PBEsol run on ZrTi2Nb6 [C2/m], (010) facet, slab thickness = 6.9 Å finished: D(E) averaged from about 0.2 eV below to about 0.2 eV above E_F = 1.378 states/eV per atom
HSE06 run on NaRaIrH6 [F-43m] finished: formation energy per atom = -0.6 eV atom⁻¹
HSE06+D3(BJ) run on NbSn2S6 [P-31m] finished: computed energy band gap = 0.0 eV
r2SCAN+SOC run on Zn7S4Se3 [Cm], Al incorporated on the Zn sublattice (site 4 of 7), 1 out of 14 (remark: doubtful: the cell, or its vacuum, may be too small for this result) finished: substitutional energy = 1.4 eV
r2SCAN+SOC run on Hf3VC4 [Pm-3m], neutral Hf vacancy, 32-atom supercell finished: D(E) averaged from about 0.4 eV below to about 0.4 eV above E_F = 0.203 states/eV per atom
r2SCAN+D3(BJ) run on TiSnS2Se2 [P3m1], Sb incorporated on the Se sublattice (site 3 of 4), 1 out of 16 finished: cell length a = 3.610 Å, unit-cell parameter c = 24.36 Å, average distance from the dopant site to its 3 nearest neighbors = 2.929 Å, relative change in volume per atom = 0.276 %
r2SCAN run on RuPtO4 [P2_1/c] finished: formation energy per atom = -0.9 eV atom⁻¹
r2SCAN run on ZrNb2N3 [P-6m2], neutral Nb antisite on the Zr site, 48-atom supercell finished: D(E) averaged from about 0.4 eV below to about 0.4 eV above E_F = 0.294 states/eV per atom